B2CS (space group R3m), at 3 GPa by DFT (LDA) → average electron effective mass 0.37 mₑ
AgInW2O8 (silver indium tungsten oxide) (space group I-4, No. 82) by DFT-PBE → average electron effective mass 0.78 mₑ
AsTaCl8 (space group P2, No. 3) by DFT-r2SCAN → average electron effective mass 2.02 mₑ
Ta2O5 (space group Pmm2) by optB88-vdW → average electron effective mass 0.59 mₑ
KLiO (space group I4/mmm) by r2SCAN+D3(BJ)-ATM+SOC → average electron effective mass 0.52 mₑ
YScO3 (yttrium scandium oxide) (space group P3m1, No. 156) by DFT (LDA) → average electron effective mass 0.96 mₑ
YAlO3 (space group Imma) by DFT-PBEsol → average electron effective mass 0.78 mₑ
Sc5In2N7 (scandium indium nitride) (space group C2/m, No. 12), ε_biax = -0.75% in the (001) plane by PW91 → average electron effective mass 0.39 mₑ
Sc2O3 (scandium oxide) (space group R-3c, No. 167), under 4 GPa by DFT-PBEsol → average electron effective mass 1.61 mₑ
WMoO4 (tungsten molybdenum oxide) (space group Cm, No. 8), under 2 GPa by PBE+D3(BJ) (remark: doubtful) → average electron effective mass 0.65 mₑ
LaScO3 (space group P3m1) by mBJ (remark: doubtful) → average electron effective mass 1.47 mₑ
GaB2N3 (space group Cmcm) by rev-vdW-DF2 → average electron effective mass 0.53 mₑ
Al2Ge4O11 (space group P-1, No. 2), uniaxial strain ε = -0.5% along [010] by rev-vdW-DF2 → average electron effective mass 0.43 mₑ
Zn4InGaO7 (zinc indium gallium oxide) (space group P63/mmc, No. 194), ε_biax = +1.2% in the (0001) plane by DFT-PBE → average electron effective mass 0.16 mₑ
Sn2RbAs3O12 (space group R-3, No. 148), at the lattice parameters of RbSn2P3O12 by MS2 → average electron effective mass 0.41 mₑ
Pb9TiO11 (space group P4) by PBE+D3(BJ) → average electron effective mass 0.46 mₑ
Ge2Sc2Te5 (space group P-3m1, No. 164), uniaxially strained by +3% along [1-100], zero transverse strain by rVV10 (remark: doubtful) → average electron effective mass 0.43 mₑ
LaYO3 (lanthanum yttrium oxide) (space group P-3m1, No. 164), +1.6% (0001) biaxial strain, out-of-plane dimension fixed by r2SCAN+D3(BJ) → average electron effective mass 1.01 mₑ
Y3Si6N11 (space group P4bm, No. 100), ε_biax = +1.5% in the (001) plane by DFT-PBEsol → average electron effective mass 1.37 mₑ
Mo4SSe7 (space group Cm, No. 8), +2.4% (100) biaxial strain, out-of-plane dimension fixed by PBE+D3(BJ) → average electron effective mass 0.72 mₑ
InNbC2 (indium niobium carbide) (space group P63mc, No. 186), ε_biax = -4.5% in the (0001) plane by DFT-PBEsol (remark: doubtful) → average electron effective mass 0.34 mₑ
MoW3S2Se6 (space group P3m1, No. 156), uniaxial strain ε = -1.2% along [11-20] by rev-vdW-DF2 (remark: doubtful) → average electron effective mass 0.52 mₑ
Sc3GaO6 (space group R3), +3% biaxial strain in the (11-20) plane by revTPSS → average electron effective mass 1.64 mₑ
Li2TaNbO6 (space group Fm-3m), at 2.5 GPa by DFT-PBEsol (remark: doubtful) → average electron effective mass 0.39 mₑ
CsLi3S2 (cesium lithium sulfide) (space group P-3m1, No. 164) by MS2 → average electron effective mass 0.46 mₑ
Y2ScInN4 (space group R3m) by DFT-PBE → average electron effective mass 0.38 mₑ
LaAs3O9 (space group C2221), on the lattice of LaP3O9 by DFT-PBEsol → average electron effective mass 0.60 mₑ
GaAlSb2 (gallium aluminum antimonide) (space group P-4m2, No. 115) by DFT-r2SCAN → average electron effective mass 0.13 mₑ
AlB3N2As2 (space group Pmm2, No. 25) by DFT-r2SCAN → average electron effective mass 0.52 mₑ
Y4As2Te3 (space group P-43m) by DFT-r2SCAN (remark: doubtful: the gap is so narrow that the bands may be inverted) → average electron effective mass 0.24 mₑ
CsTlCl3 (cesium thallium chloride) (space group Fm-3m, No. 225), -3% (001) biaxial strain, out-of-plane dimension fixed by DFT-r2SCAN → average electron effective mass 0.26 mₑ
BN (space group P63/mmc), +1% biaxial strain in the (0001) plane, other dimensions held by rVV10 → average electron effective mass 0.55 mₑ